Computed values

Th-Ni-In compound ThNiIn in P6̄2m, No. 189 by r²SCAN → bulk resistivity at room temperature 56.3 μΩ-cm
Li-Pt-Zn compound LiPt₂Zn in P4/mmm, No. 123 by r²SCAN → bulk resistivity at room temperature 4.8 μΩ-cm
Sr2Ga2I in R-3m by PBEsol → bulk resistivity at room temperature 78.0 μΩ-cm
Sc-Tc-Ag compound Sc₂TcAg₂ in I4/mmm, No. 139 by PBEsol → bulk resistivity at room temperature 23.2 μΩ-cm